Simulation summary

* C1 Ti1 (space group Fm-3m), (211) cleavage, cleavage through an atomic plane whose atoms are split between the two surfaces, C-terminated on one side and Ti-terminated on the other: r2SCAN meta-GGA longitudinal elastic constant normal to the plane 519 GPa